First-principles data

compound; system; theory; remark; result
pristine AlN (10-10) facet; "surface Al atom (bonded to 3 N, and to C of the adsorbate; 0.2 Å above the adsorbate-free surface's top heavy atom) beside reacted SiMe3(NMe2) (split into C4H12NSi (on Al and N) and CH3 (on Al)), at a coverage of 1.08/nm²"; PBEsol ΔSCF on r²SCAN+rVV10 geometries; "its lab check passed, but had no case like this; its calibration, in a metal, may not carry over; other products may be lower"; aluminum 2p3/2 ionisation energy referred to the adsorbate-free surface's vacuum level after calibration against a single measured line 77.90 eV
bare (110)-oriented tungsten surface; "Al atom (in C2H6Al; bonded to 2 C, and to 4 W of the surface) of the adsorbed product of the step AlMe3 → AlMe2* + Me*, at a coverage of 0.88/nm²"; r²SCAN ΔSCF on r²SCAN+rVV10 geometries; "its lab check passed, but had no case like this; its calibration, in a metal, may not carry over; the product may have lower forms"; binding energy Eb of the aluminum 2p3/2 level with respect to the Fermi energy after calibration to one experimental line 72.17 eV
bare RuAl(110); "surface Al atom (bonded to 6 Ru and 4 Al, and to Cl and W of the adsorbate; level with the adsorbate-free surface's top heavy atom) beside reacted WOCl4 (split into Cl3OW (on Al and Ru) and Cl (on Al and Ru)), coverage 1.00 per nm²"; r²SCAN ΔSCF on r²SCAN+rVV10 geometries; "its lab check passed, but had no case like this; its calibration, in a metal, may not carry over; other products may be lower"; binding energy Eb of the aluminum 2p3/2 level with respect to the Fermi energy after calibration to one experimental line 72.40 eV
amorphous Al2O3 with 7.2 F per nm²; "surface Al atom (bonded to F and 4 O, and to F of the adsorbate; 1.7 Å below the adsorbate-free surface's top heavy atom) beside intact adsorbed HF, coverage 0.90 per nm²"; PBEsol ΔSCF on r²SCAN+rVV10 geometries; "its lab check passed, but had no case like this; one small patch, and a learned potential made the glass; the surface is metastable, as it has a lower form; its calibration, in a metal, may not carry over; at best metastable, as a reacted form is lower; a bond of the surface opens"; aluminum 2p3/2 ionisation energy referred to the adsorbate-free surface's vacuum level after calibration against a single measured line 81.79 eV
a-SiO₂ (4.1 OH/nm²); "Al atom (in C4H10Al; bonded to 2 C, and to O of the surface) of reacted AlEt3 (split into C4H10Al (on O) and C2H5 (on Si)), at a coverage of 0.69/nm²"; r²SCAN ΔSCF on r²SCAN+rVV10 geometries; "its lab check passed, but had no case like this; one small patch, and a learned potential made the glass; the surface is metastable, as it has a lower form; its calibration, in a metal, may not carry over; other products may be lower"; aluminum 2p3/2 ionisation energy referred to the adsorbate-free surface's vacuum level after calibration against a single measured line 79.29 eV
pristine NiAl (110) facet; "surface Al atom (bonded to 6 Ni and 2 Al, and to N of the adsorbate; 0.2 Å above the adsorbate-free surface's top heavy atom) beside intact adsorbed HNMe2, at a coverage of 1.08/nm²"; RPBE ΔSCF on r²SCAN+rVV10 geometries; "its lab check passed, but had no case like this; its calibration, in a metal, may not carry over"; binding energy Eb of the aluminum 2p3/2 level with respect to the Fermi energy after calibration to one experimental line 72.78 eV
gaseous (ethyldimethylamine)trihydridoaluminium (AlH3(NEtMe2)); Al atom (bonded to 3 H and N), isolated molecule; HSE06 ΔSCF on r²SCAN+rVV10 geometries; "its lab check passed, but lacked some of these elements; its calibration, in a metal, may not carry over"; EB(Al 2p3/2) (E_vac = 0, calibrated to one experimental line) 78.35 eV
bare (111)-oriented aluminum surface; "surface Al atom (bonded to 9 Al, and to Hf of the adsorbate; level with the adsorbate-free surface's top heavy atom; one of 3 alike) beside the adsorbed product of the step HfCl4 → HfCl3* + Cl*, at a coverage of 0.91/nm²"; r²SCAN ΔSCF on r²SCAN+rVV10 geometries; "its lab check passed, but had no case like this; the product may have lower forms"; "binding energy Eb of the aluminum 2p3/2 level with respect to the Fermi energy after calibration to one experimental line 72.43 eV; Al 2p3/2 CLS relative to the substrate component -0.22 eV; initial-state Al 2p3/2 chemical shift referenced to the substrate signal -0.22 eV; final-state component of the Al 2p3/2 CLS (referenced to the substrate line) 0.00 eV"
Ir(111), with a quarter layer of O in fcc hollows (2×2); "Al atom (in C4H10Al; bonded to 2 C, and to O and 2 Ir of the surface) of reacted AlEt3 (split into C4H10Al (on Ir and O) and C2H5 (on O)), coverage 0.98 per nm²"; r²SCAN ΔSCF on r²SCAN+rVV10 geometries; "its lab check passed, but had no case like this; its calibration, in a metal, may not carry over; other products may be lower"; binding energy Eb of the aluminum 2p3/2 level with respect to the Fermi energy after calibration to one experimental line 72.71 eV